Calculated properties

With LAK ΔSCF on r²SCAN geometries, we obtain for an O atom (neighbours Zn at 1.98 Å (which has 5 O), In at 2.05 Å (4 O), In at 2.13 Å (5 O); 2.74 Å from the defect) at interstitial H (charge -1; as H on metal; nearest metals Zn at 1.7 Å, In at 1.9 Å, Ga at 2.9 Å, In at 3.1 Å and Ga at 3.5 Å) in a-InGaZnO4 (cooling rate 270 K/ps) (remark: not checked against measurements; a learned potential made the glass; usually not the lowest form at this charge; includes a lasting rearrangement of the glass; without the cell's charged background, about 0.2 eV higher per unit of positive charge) an O 1s core-level binding energy shift relative to the O average in the defect-free film of -1.10 eV.